r²SCAN run on CoPtSi [F-43m] finished: formation energy = -0.49 eV/atom
HSE run on RbNb3O8 [P21/m] finished: formation energy = -2.66 eV/atom
r²SCAN+U run on WIrSrKO6 [F-43m] finished: formation energy = -2.15 eV/atom
r²SCAN+rVV10 run on ordered Mg0.5Zn0.5As [Pca2_1] finished: formation energy = -0.38 eV/atom
r²SCAN run on NiCmO3 [Pnma] finished: formation energy = -2.36 eV/atom
GGA-PBEsol run on Sr2C3 (strontium carbide) [I-43d] finished: formation energy = 0.05 eV/atom
r²SCAN+rVV10 run on In2TeSe [R3m] finished: formation energy = -0.53 eV/atom
r²SCAN run on ScZrN2 [P4/mmm] finished: formation energy = -2.08 eV/atom
r²SCAN+U+rVV10 run on CuTiF6 (copper titanium fluoride) [P2/c] finished: formation energy = -2.95 eV/atom
r²SCAN run on Ba3Hf2TiS9 (barium hafnium titanium sulfide) [P6_3/mmc] finished: formation energy = -2.04 eV/atom
r²SCAN+rVV10 run on Pt2Se3 (platinum selenide) [R-3m] finished: formation energy = -0.40 eV/atom
r²SCAN run on ZrTi4C5 [R-3m] finished: formation energy = -0.94 eV/atom
r²SCAN run on Th2CO2 [P-3m1] finished: formation energy = -2.64 eV/atom
r²SCAN run on ErCl3 (erbium chloride) [C2/m] finished: formation energy = -2.63 eV/atom [measured: ErCl3 (γ): formation enthalpy -231.8 kcal/mol (298 K)]
r²SCAN run on RuAl3 [I4/mmm] finished: formation energy = -0.47 eV/atom
r²SCAN run on La2Y [Cmcm] finished: formation energy = 0.01 eV/atom
r²SCAN run on Mg4CdS5 [I-4m2] finished: formation energy = -1.48 eV/atom
r²SCAN run on Mn-Cd-In-Pb compound MnCd2In4Pb2 [Immm] finished: formation energy = 0.08 eV/atom
r²SCAN run on Ti2FeNiSn2 [P-4m2] finished: formation energy = -0.33 eV/atom
r²SCAN+rVV10 run on La4PtSe3 (lanthanum platinum selenide) [Cmmm] finished: formation energy = -1.99 eV/atom
r²SCAN+rVV10 run on HgZnBe2Te4 (mercury zinc beryllium telluride) [Pc] finished: formation energy = -0.39 eV/atom
r²SCAN+rVV10 run on ordered Cd0.5Zn0.5Sb [P2_1/c] finished: formation energy = -0.06 eV/atom
r²SCAN+rVV10 run on VNbTe2Cl6O2F8 [Cm] finished: formation energy = -2.10 eV/atom
r²SCAN+rVV10 run on In3As2P [P3m1] finished: formation energy = -0.35 eV/atom